Computed values

At the rev-vdW-DF2 level, Si-terminated tetragonal WSi₂(112) with one W atom 1.2 Å below the surface replaced by B (B moves off-site on relaxation) (remark: metastable, as a structure with a displaced host atom lies lower) shows a height h of B above the top atoms of the bare surface of -1.93 Å, an off-centre displacement of the boron atom of 1.18 Å, a distance between B and the closest Si atom of 2.02 Å, a distance between B and the closest W atom of 2.29 Å, a Bader charge on B of -1.39 e and a maximum host-atom displacement Δr_max of 0.67 Å.
At the rev-vdW-DF2 level, B substituting for one Nb atom at a depth of 4.6 Å in Nb(110) shows a height h of B above the top atoms of the bare surface of -4.43 Å, an off-centre displacement of the boron atom of 0.15 Å, a distance between B and the closest Nb atom of 2.60 Å, a Bader charge on B of -1.09 e and a maximum host-atom displacement Δr_max of 0.15 Å.
According to rev-vdW-DF2, atomic B on the Cu(111) surface (2.0 B atoms/nm², most stable site) has a height h of B above the top atoms of the bare surface of 1.22 Å, a distance between B and the closest Cu atom of 1.94 Å and a Bader charge on B of -0.01 e.
According to rev-vdW-DF2, B in place of one Si atom in the top plane of the Mo/Si-terminated tetragonal MoSi2(110) surface (B moves off-site on relaxation) has a height h of B above the top atoms of the bare surface of -0.98 Å, an off-centre displacement of the boron atom of 1.62 Å, a distance between B and the closest Si atom of 2.00 Å, a distance between B and the closest Mo atom of 2.30 Å, a Bader charge on B of -1.38 e and a maximum host-atom displacement Δr_max of 0.39 Å.
At the rev-vdW-DF2 level, subsurface boron occupying an interstitial position in Al(111) (B coverage of 2.0 atoms/nm², most favorable site at most 2.15 Å beneath the surface) shows a height h of B above the top atoms of the bare surface of -1.17 Å, a distance between B and the closest Al atom of 2.15 Å and a Bader charge on B of -3.23 e.
According to rev-vdW-DF2, B substituting for one Pt atom at a depth of 2.3 Å in Pt(111) (B moves off-site on relaxation) has a height h of B above the top atoms of the bare surface of -1.09 Å, an off-centre displacement of the boron atom of 1.96 Å, a distance between B and the closest Pt atom of 2.05 Å, a Bader charge on B of 0.74 e and a maximum host-atom displacement Δr_max of 0.18 Å.
At the rev-vdW-DF2 level, B_Al in NiAl(110) (Al/Ni-terminated, site depth 4.2 Å) shows a height h of B above the top atoms of the bare surface of -4.21 Å, an off-centre displacement of the boron atom of 0.04 Å, a distance between B and the closest Ni atom of 2.23 Å, a Bader charge on B of -0.20 e and a maximum host-atom displacement Δr_max of 0.29 Å.
According to rev-vdW-DF2, one boron atom incorporated on the silicon sublattice of CoSi at 0.6 Å below the Co/Si-terminated (100) face has a height h of B above the top atoms of the bare surface of -1.06 Å, an off-centre displacement of the boron atom of 0.47 Å, a distance between B and the closest Co atom of 2.06 Å, a distance between B and the closest Si atom of 2.42 Å, a Bader charge on B of -0.21 e and a maximum host-atom displacement Δr_max of 0.16 Å.
At the rev-vdW-DF2 level, subsurface interstitial B under the ferromagnetic Co(0001) surface (B areal density 2.1 nm⁻², energetically preferred site between 2.15 and 4.3 Å deep) shows a height h of B above the top atoms of the bare surface of -2.90 Å, a distance between B and the closest Co atom of 1.88 Å, a Bader charge on B of -0.15 e and a change in the slab's magnetic moment of -1.6 μB.
At the rev-vdW-DF2 level, B substituting for one Ir atom in the outermost plane of stepped Ir(211) (B moves off-site on relaxation) shows a height h of B above the top atoms of the bare surface of -0.29 Å, an off-centre displacement of the boron atom of 1.81 Å, a distance between B and the closest Ir atom of 2.02 Å, a Bader charge on B of 0.37 e and a maximum host-atom displacement Δr_max of 0.11 Å.
At the rev-vdW-DF2 level, B in place of one Ti atom 4.2 Å below the TiN(100) surface (B moves off-site on relaxation) (remark: run without spin, though it may be magnetic) shows a height h of B above the top atoms of the bare surface of -4.83 Å, an off-centre displacement of the boron atom of 0.92 Å, a distance between B and the closest N atom of 1.49 Å, a Bader charge on B of 2.05 e and a maximum host-atom displacement Δr_max of 0.29 Å.
At the rev-vdW-DF2 level, interstitial B in the subsurface of Al/Sc-terminated Al₃Sc(111) (B areal density 1.1 nm⁻², energetically preferred site between 2.15 and 4.3 Å deep) (remark: a host atom moved far off its site) shows a height h of B above the top atoms of the bare surface of -3.01 Å, a distance between B and the closest Al atom of 2.14 Å and a Bader charge on B of -2.56 e.
At the rev-vdW-DF2 level, stepped Mo(321) with one Mo atom at a depth of 2.3 Å replaced by B (B moves off-site on relaxation) shows a height h of B above the top atoms of the bare surface of -3.14 Å, an off-centre displacement of the boron atom of 0.93 Å, a distance between B and the closest Mo atom of 2.13 Å, a Bader charge on B of -0.75 e and a maximum host-atom displacement Δr_max of 1.17 Å.
According to rev-vdW-DF2, B in place of one Si atom 3.8 Å below the Co/Si-terminated CoSi2(110) surface has a height h of B above the top atoms of the bare surface of -4.27 Å, an off-centre displacement of the boron atom of 0.57 Å, a distance between B and the closest Co atom of 2.02 Å, a distance between B and the closest Si atom of 2.38 Å, a Bader charge on B of -0.17 e and a maximum host-atom displacement Δr_max of 0.85 Å.
According to rev-vdW-DF2, one boron atom incorporated on the aluminum sublattice in the outermost plane of the aluminum-terminated (100) face of RuAl (remark: run without spin, though it may be magnetic) has a height h of B above the top atoms of the bare surface of -0.70 Å, an off-centre displacement of the boron atom of 0.70 Å, a distance between B and the closest Ru atom of 2.11 Å, a distance between B and the closest Al atom of 2.24 Å, a Bader charge on B of -0.23 e and a maximum host-atom displacement Δr_max of 0.12 Å.
According to rev-vdW-DF2, B in place of one Ti atom 0.6 Å below the Si/Ti-terminated C54-TiSi2(131) surface (axes a < b < c, B relaxes off the site) (remark: metastable, as a structure with a displaced host atom lies over 1 eV lower) has a height h of B above the top atoms of the bare surface of -1.55 Å, an off-centre displacement of the boron atom of 1.06 Å, a distance between B and the closest Si atom of 2.05 Å, a distance between B and the closest Ti atom of 2.37 Å, a Bader charge on B of -1.20 e and a maximum host-atom displacement Δr_max of 0.61 Å.
At the rev-vdW-DF2 level, the transition state for diffusion of B into the Al-terminated θ-CuAl2(001) surface (1.4 × 10¹⁴ B atoms/cm², between the preferred adsorption site and the preferred site up to 2.15 Å below the surface) shows a height h of B above the top atoms of the bare surface of 0.71 Å, a distance between B and the closest Cu atom of 2.02 Å, a distance between B and the closest Al atom of 2.07 Å and a Bader charge on B of -1.42 e.
At the rev-vdW-DF2 level, subsurface interstitial B under the Ni/Si-terminated NiSi(111) surface (axes b < a < c, 1.3 B atoms/nm², most stable site 2.15 to 4.3 Å deep) shows a height h of B above the top atoms of the bare surface of -3.88 Å, a distance between B and the closest Ni atom of 2.12 Å, a distance between B and the closest Si atom of 2.13 Å and a Bader charge on B of -0.80 e.
At the rev-vdW-DF2 level, B in place of one Ru atom 4.4 Å below the Ru(10-11) surface shows a height h of B above the top atoms of the bare surface of -4.85 Å, an off-centre displacement of the boron atom of 0.61 Å, a distance between B and the closest Ru atom of 2.21 Å, a Bader charge on B of -0.09 e and a maximum host-atom displacement Δr_max of 0.07 Å.
According to rev-vdW-DF2, B substituting for one Ta atom at a depth of 0.8 Å in Si-terminated TaSi₂(10-12) (B moves off-site on relaxation) (remark: a host atom moved far off its site; metastable, as the impurity lies lower away from the site) has a height h of B above the top atoms of the bare surface of -1.01 Å, an off-centre displacement of the boron atom of 1.09 Å, a distance between B and the closest Si atom of 2.02 Å, a Bader charge on B of -1.55 e and a maximum host-atom displacement Δr_max of 1.27 Å.
According to rev-vdW-DF2, substitutional B on the Si site 3.1 Å below the Ni-terminated δ-Ni₂Si(100) surface (indexed with b < a < c) has a height h of B above the top atoms of the bare surface of -2.98 Å, an off-centre displacement of the boron atom of 0.20 Å, a distance between B and the closest Ni atom of 2.15 Å, a Bader charge on B of -0.11 e and a maximum host-atom displacement Δr_max of 0.27 Å.
According to rev-vdW-DF2, B substituting for one Nb atom at a depth of 0.7 Å in Si-terminated NbSi₂(10-12) (B moves off-site on relaxation) (remark: metastable, as the impurity lies over 1 eV lower away from the site) has a height h of B above the top atoms of the bare surface of -1.03 Å, an off-centre displacement of the boron atom of 1.21 Å, a distance between B and the closest Si atom of 2.05 Å, a distance between B and the closest Nb atom of 2.25 Å, a Bader charge on B of -1.22 e and a maximum host-atom displacement Δr_max of 0.89 Å.
At the rev-vdW-DF2 level, Si/Ti-terminated Ti₅Si₃(0001) with one outermost Si atom replaced by B shows a height h of B above the top atoms of the bare surface of -0.39 Å, an off-centre displacement of the boron atom of 0.50 Å, a distance between B and the closest Ti atom of 2.22 Å, a Bader charge on B of -1.57 e and a maximum host-atom displacement Δr_max of 0.32 Å.